{"formula": "orthorhombic In5GaP5Bi", "sg": "Pmm2", "xc": "r2SCAN meta-GGA", "formation energy [eV per atom]": -0.28}
{"formula": "VGa3", "sg": "I4/mmm", "xc": "DFT (PBEsol)", "elastic Debye temperature [K]": 468.3}
{"formula": "cubic BaF2", "case": "started as fluorite", "xc": "HSE06 hybrid DFT", "remark": "doubtful: it includes the strain energy of another functional's geometry", "formation energy [eV per atom]": -4.04, "lab value": "formation enthalpy -1207.1 kJ/mol (298 K)"}
{"formula": "monoclinic SnFBr", "sg": "P2_1/m", "xc": "SOGGA", "calculated band gap [eV]": 2.03}
{"formula": "monoclinic In2Al3GaAs4P2", "sg": "Cm", "case": "at 2 GPa", "xc": "PET-OMat-S+D3(BJ) (machine-learned potential)", "lowest optical phonon at the zone centre (negative if imaginary) [cm⁻¹]": 16.30}
{"formula": "tetragonal Ca4AuCu", "sg": "I422", "case": "+2% biaxial strain in the (001) plane", "xc": "SevenNet-0 (machine-learned potential)", "remark": "without LO-TO splitting", "highest zone-center phonon frequency [cm⁻¹]": 152}
{"formula": "orthorhombic Rb2BeO2", "sg": "Ibam", "xc": "DFT (PBEsol)", "transverse speed of sound in a polycrystal [km/s]": 1.784, "elastic Debye temperature [K]": 231.1}
{"formula": "tetragonal AlBAs2", "sg": "P-4m2", "case": "-1% biaxial strain in the (001) plane", "xc": "RS-DDH", "calculated band gap [eV]": 1.05}
{"formula": "tetragonal Ba2IrZnN", "sg": "P4/mmm", "case": "-2% uniaxial strain along [110]", "xc": "r2SCAN meta-GGA", "volume [Å³ per atom]": 25.3}
{"formula": "CO2", "sg": "Pa-3", "case": "at 6 GPa", "xc": "DD-RSH-CAM", "calculated band gap [eV]": 12.43}
{"formula": "scheelite-type SrMoO4", "sg": "I41/a", "xc": "HSE06+BSE", "binding energy of the lowest direct exciton [eV]": 1.767, "energy of the lowest bright exciton [eV]": 3.819, "refractive index at 589 nm with excitons": 1.977, "lab value": "refractive index 1.94 (scheelite, single crystal)"}
{"formula": "monoclinic ordered AlCuSTe0.5Se0.5", "sg": "Cm", "xc": "MACE-MPA-0 (machine-learned potential)", "volume [Å³ per atom]": 20.7}
{"formula": "tetragonal Nb3Pd2", "sg": "I4/mmm", "xc": "HSE06 hybrid DFT", "remark": "without LO-TO splitting", "highest zone-center phonon frequency [cm⁻¹]": 243}
{"formula": "rhombohedral CsRb2Au3As2", "sg": "R-3m", "xc": "WC", "calculated band gap [eV]": 1.18}
{"formula": "cubic MoN2", "sg": "Fd-3m", "xc": "DFT (PBEsol)", "volume [Å³ per atom]": 25.3}
{"formula": "SrBa2PbTeSe3", "sg": "Pm", "xc": "HSE06 hybrid DFT", "volume [Å³ per atom]": 34.9}
{"formula": "triclinic ordered Ta0.5Nb0.5As1.25P0.75", "sg": "P1", "xc": "HISS", "energy of mixing from TaNbAs4 and TaNbP4 in the Cm structure [meV/atom]": 21.97}
{"formula": "hexagonal ZrAgAl", "sg": "P-6m2", "case": "+1.5% uniaxial strain along [0001], other dimensions held", "xc": "DFT (PBEsol)", "remark": "without LO-TO splitting", "highest zone-center phonon frequency [cm⁻¹]": 310}
{"formula": "tetragonal ordered MnIn0.5Ga0.5", "sg": "P4/mmm", "xc": "rev-vdW-DF2", "volume [Å³ per atom]": 14.7}
{"formula": "rhombohedral MgLu2GeO6", "sg": "R3", "case": "+1.2% biaxial strain in the (0001) plane", "xc": "r2SCAN meta-GGA", "strain normal to the (0001) plane [%]": -1.003}
{"formula": "TiHfGe", "sg": "P4/nmm", "xc": "r2SCAN meta-GGA", "Drude plasma energy (mean over directions) [eV]": 3.777, "Drude plasma energy (in the basal plane) [eV]": 4.382, "Drude plasma energy (along c) [eV]": 2.094, "resistivity times mean free path, ρλ (mean over directions) [10⁻¹⁶ Ω m²]": 14.20, "resistivity times mean free path, ρλ (in the basal plane) [10⁻¹⁶ Ω m²]": 10.78, "resistivity times mean free path, ρλ (along c) [10⁻¹⁶ Ω m²]": 38.84}
{"formula": "SrPb4Se2S3", "sg": "Immm", "xc": "r²SCAN+rVV10+SOC", "volume [Å³ per atom]": 27.5}
{"formula": "monoclinic HfPt2S2Se4", "sg": "C2/m", "xc": "rVV10", "formation energy [eV per atom]": -0.73}
{"formula": "tetragonal HfVAl", "sg": "P4/nmm", "xc": "r2SCAN meta-GGA", "resistivity times mean free path, ρλ (along c) [10⁻¹⁶ Ω m²]": 15.60}
{"formula": "cubic ordered RbCl0.25Br0.75", "sg": "Pm-3m", "case": "-2.4% uniaxial strain along [110]", "xc": "DD-RSH-CAM", "calculated smallest direct gap [eV]": 7.859}
{"formula": "B3NP2", "sg": "Imm2", "case": "-3% uniaxial strain along [010]", "xc": "r2SCAN meta-GGA", "longest distance from B to its first shell of neighbours [Å]": 1.742, "mean transverse strain [%]": 0.388}
{"formula": "tetragonal CsSnI3", "sg": "I4/mcm", "xc": "r2SCAN meta-GGA", "remark": "without LO-TO splitting", "highest zone-center phonon frequency [cm⁻¹]": 114}
{"formula": "monoclinic Ti4CO", "sg": "P2/m", "xc": "HSE06 hybrid DFT", "calculated band gap [eV]": 0.00}
{"formula": "CuAl3As2Se2", "sg": "P-4m2", "xc": "MACE-MPA-0 (machine-learned potential)", "elastic constant C44 [GPa]": 40.16, "Poisson's ratio (Hill average)": 0.311, "longitudinal speed of sound in a polycrystal [km/s]": 5.177, "transverse speed of sound in a polycrystal [km/s]": 2.708, "elastic Debye temperature [K]": 318.0}
{"formula": "rhombohedral Na2ScO6Cl", "sg": "R-3", "xc": "SOGGA", "elastic Debye temperature [K]": 715.3}
{"formula": "monoclinic N2S3O", "sg": "Cc", "xc": "rVV10", "lowest optical phonon at the zone centre (negative if imaginary) [cm⁻¹]": 62.21}
{"formula": "CoCuSn4", "sg": "P4/mmm", "xc": "DFT-LDA", "density of states within about 0.2 eV of the Fermi level [states/eV per atom]": 0.428}